Calculated properties

* Pd + Xe system (two neutral atoms in free space), zero of energy at infinitely separated atoms, lowest electronic state obtained: scalar-relativistic Hartree-Fock (remark: not checked against measurements) two-body interaction energy at 0.8 Å separation 703.7 eV, two-body interaction energy at 0.9 Å separation 451.8 eV, two-body interaction energy at 1 Å separation 289.3 eV, two-body interaction energy at 1.1 Å separation 184.0 eV, two-body interaction energy at 1.2 Å separation 117.6 eV, two-body interaction energy at 1.3 Å separation 75.97 eV
* Fe + Se system (two neutral atoms in free space), zero of energy at infinitely separated atoms, lowest electronic state obtained: scalar-relativistic PBE0 (remark: not checked against measurements) two-body interaction energy at 0.6 Å separation 791.1 eV, two-body interaction energy at 0.7 Å separation 468.6 eV, two-body interaction energy at 0.8 Å separation 281.0 eV, two-body interaction energy at 0.9 Å separation 169.7 eV, two-body interaction energy at 1 Å separation 102.5 eV, two-body interaction energy at 1.1 Å separation 63.52 eV
* Ba + Pt system (two neutral atoms in free space), zero of energy at infinitely separated atoms, lowest electronic state obtained: scalar-relativistic LDA (remark: not checked against measurements) two-body interaction energy at 0.4 Å separation 9064.8 eV, two-body interaction energy at 0.45 Å separation 6330.5 eV, two-body interaction energy at 0.5 Å separation 4573.9 eV, two-body interaction energy at 0.6 Å separation 2533.7 eV, two-body interaction energy at 0.7 Å separation 1455.0 eV, two-body interaction energy at 0.8 Å separation 872.1 eV
* an isolated pair of neutral Ca and Te atoms, lowest electronic state found, relative to the separate atoms: scalar-relativistic CCSD(T) (remark: not checked against measurements) two-body interaction energy at 1.2 Å separation 85.88 eV, two-body interaction energy at 1.3 Å separation 59.02 eV, two-body interaction energy at 1.4 Å separation 40.40 eV, two-body interaction energy at 1.5 Å separation 28.00 eV, two-body interaction energy at 1.6 Å separation 19.52 eV, two-body interaction energy at 1.8 Å separation 8.741 eV
* an isolated pair of neutral Sc and Ag atoms, lowest electronic state found, relative to the separate atoms: scalar-relativistic ωB97M-V (remark: not checked against measurements) two-body interaction energy at 0.25 Å separation 10174.3 eV, two-body interaction energy at 0.3 Å separation 6728.4 eV, two-body interaction energy at 0.35 Å separation 4519.7 eV, two-body interaction energy at 0.4 Å separation 3164.8 eV, two-body interaction energy at 0.45 Å separation 2287.0 eV, two-body interaction energy at 0.5 Å separation 1694.8 eV
* an isolated pair of neutral Li and Ni atoms, lowest electronic state found, relative to the separate atoms: scalar-relativistic ωB97M-V (remark: not checked against measurements) two-body interaction energy at 1.3 Å separation 3.170 eV, two-body interaction energy at 1.4 Å separation 1.678 eV, two-body interaction energy at 1.5 Å separation 0.593 eV, two-body interaction energy at 1.6 Å separation -0.190 eV, two-body interaction energy at 1.8 Å separation -1.158 eV
* Tc + Pd system (two neutral atoms in free space), zero of energy at infinitely separated atoms, lowest electronic state obtained: scalar-relativistic Hartree-Fock (remark: not checked against measurements) two-body interaction energy at 2.2 Å separation 0.367 eV
* Cl + Bi system (two neutral atoms in free space), zero of energy at infinitely separated atoms, lowest electronic state obtained: scalar-relativistic LDA (remark: not checked against measurements; lacks spin-orbit coupling, which matters here) two-body interaction energy at 1.6 Å separation 12.30 eV, two-body interaction energy at 1.8 Å separation 2.472 eV, two-body interaction energy at 2 Å separation -1.854 eV, two-body interaction energy at 2.2 Å separation -3.522 eV